DFT results

1. Hf₈C₃N₂ (C2/m): r2SCAN net magnetic moment μ 0.0 μB/atom
2. YInTe₃ (R3m): r²SCAN+rVV10 formation energy per atom -1.0 eV atom⁻¹
3. Li₇W₅O₁₆ (P1): r²SCAN+U, with HSE06's ε∞ highest Γ-point phonon frequency including LO–TO splitting 924 cm⁻¹, maximum principal refractive index n_max 2.30
4. InCl₂ (Pnna): G0W0 from r²SCAN G0W0 onset of fast impact ionisation for electrons 9 eV, one-shot GW band gap adopted for the impact-ionization rate calculation 5.76 eV, hole energy at the onset of rapid impact ionization from G₀W₀ 13.0 eV, hot-electron lifetime 15 eV above the conduction band edge (G0W0) 1.14 fs
5. BaV₄O₉ (P2/c): Boltzmann equation in r²SCAN+U wave-like tunneling fraction of the lattice thermal conductivity at 300 K from the Boltzmann transport equation with r2SCAN+U 11.67 %, average phonon linewidth-to-frequency ratio at 300 K from the Boltzmann transport equation with r2SCAN+U 1.83 %
6. InSbSe₃ (P2₁/m): Boltzmann equation in r²SCAN+rVV10 Wigner coherence term as a fraction of the total lattice thermal conductivity at 300 K (r2SCAN, Boltzmann transport) 26.99 %, κph anisotropy ratio (max/min, 300 K, r2SCAN-BTE) 2.12, 300 K lattice thermal conductivity (LTC) in the lowest-κ direction from r2SCAN Boltzmann transport calculations 0.64 W m-1 K-1, r2SCAN BTE mode-averaged phonon linewidth normalized by frequency at 300 K 6.58 %, BTE-calculated mean phonon thermal conductivity κph at 300 K using the r²SCAN functional 1.03 W m-1 K-1
7. Ba₃BiO (Pm3̄m): r²SCAN+rVV10 volume per atom 32 Å³/atom
8. Hg2Tl6Sb (P-62m): r2SCAN calculated E_gap 0.0 eV
9. Y₃SnN₂ (P6₃/mmc): isotropic Eliashberg theory in r²SCAN r2SCAN-based critical temperature within the isotropic Migdal–Eliashberg formalism 0.0 K
10. Sr3Sn2O7 (Cmc21), temperature: 300: r2SCAN lattice thermal conductivity along [001] at 300 K obtained by solving the BTE with r2SCAN force constants 2.88 W m-1 K-1
11. (101̄0) SrCo₂In₉ surface (P6/mmm), NM calculation: PBEsol surface formation energy 0.8 J/m^2
12. calcite (CaCO₃): an optimally tuned hybrid calculated E_gap 9.3 eV
13. ordered GaSb₀.₇₅As₀.₂₅ (I4̄2m): r²SCAN+rVV10 (remark: without LO-TO splitting) highest optical phonon frequency at Γ 247 cm⁻¹
14. SrY₂S₄ (Pnma): r²SCAN+rVV10, averaged at 300 K average effective mass of holes 0.97 m0
15. Ba₂U₂O₇ (Imma): Meep, on r²SCAN with the gap of HSE06 wire-grid PER at 365 nm 0.0 dB, transmittance of the wire-grid polariser at a wavelength of 365 nm 96 %
16. TiNb₅ (Cmmm): r2SCAN ρ(300 K) for 8 nm × 8 nm wire (r2SCAN, SOC-corrected where applicable) 37.4 uOhm cm, τ_Drude (300 K, r2SCAN, SOC-corrected where applicable) 3.0 fs, ρph(77 K) from Ziman's resistivity formula 7.26 uOhm cm, ħω_p (r2SCAN, incl. any SOC correction) 6.28 eV, temperature coefficient of the phonon-limited resistivity at 300 K (r2SCAN, with any spin-orbit correction) 0.354 % per K, resistivity along the most resistive direction divided by that along the least resistive (r²SCAN, any spin-orbit correction included) 1.49
17. SrLa₃Te₄ (Cmmm): r²SCAN+rVV10, for the best-conducting or the mean polarisation (remark: above a zero of ε1 at 1.60 eV that is too damped to count) ħω_p of the lowest plasmon (most conductive polarisation or polarisation average) 10.29 eV
18. MgSc₂S₃ (P3̄m1): linear response in r²SCAN electron-phonon coupling constant λ (r2SCAN) 0.57
19. (112̄0) CdInSbTe surface (R3m): r²SCAN+rVV10 surface formation energy 0.5 J/m^2
20. Y₃GaSe₂ (Immm): isotropic Eliashberg theory in r²SCAN superconducting critical temperature Tc (isotropic Migdal–Eliashberg, r2SCAN, with any spin–orbit coupling correction) 0.0 K
21. La₄HfN₅ (C2/m): r2SCAN elastic shear modulus 78 GPa, modulus of elasticity in tension 194 GPa
22. Y₂SeO₆ (P2₁2₁2₁): r2SCAN net magnetic moment μ 0.0 μB/atom
23. Y2Os3B5 (C2), (20-1) surface: r2SCAN vacuum work function 2.8 eV
24. NbNi₂Al₅ (I4/mmm): r²SCAN+rVV10 ρ_calc 5.22 g/cm3, energy above the convex hull of competing phases 26 meV/atom, cohesive energy (E_coh) 4.96 eV atom⁻¹, D(EF) 0.28 per eV per atom
25. (100) Ca₂P₂Se₆ surface (P2₁/c): r2SCAN surface formation energy 0.2 J/m^2
26. (100) LuZrGe₄ surface (Amm2): r2SCAN vacuum work function 4.4 eV
27. BaAgIn4 (Cmcm): r2SCAN net magnetic moment μ 0.0 μB/atom
28. Dy₃Pd₂In₃ (Cmcm): r²SCAN+rVV10, from the optical spectrum conduction-electron plasma energy 3.01 eV
29. La₄Bi₂O (I4/mmm): r²SCAN, intrinsic part, bands filled at 300 K r²SCAN intrinsic SHC for a spin current polarized along its flow direction 17 ħ/e S/cm, spin Hall conductivity (r2SCAN) -161 ħ/e S/cm
30. Sc₄P₃S (I4/mmm): r2SCAN formation energy per atom -1.9 eV atom⁻¹
31. CaCdSeS (P3m1): r2SCAN formation energy per atom -1.5 eV atom⁻¹
32. skutterudite Co2Ge3S3 (R-3): r2SCAN net magnetic moment μ 0.0 μB/atom